Compound & Case & Functional & Remark & Result \\
\hline
the reaction CHCHCHCHC* → CHCHCHC* + CH* on Al/Cu-terminated η2-CuAl(001) (axes b < c < a) & - & r2SCAN+rVV10//rev-vdW-DF2 & the same calculation in rev-vdW-DF2 missed its lab check & activation barrier from the adsorbed reactant 1.64 eV \\
an extra Ag atom in amorphous TaC & relaxed from the largest voids, mean over sites & RPBE on r2SCAN geometries & the same calculation in r2SCAN missed its lab check; a learned potential made the glass; other atoms move most in some hops; an estimate, as the glass settled further at some sites; the glass settled further at some sites; some hops don't start from their lowest state; single hops understate the barrier to diffusion & solution energy at the easiest hop's saddle (against bulk Ag) 2.65 eV \\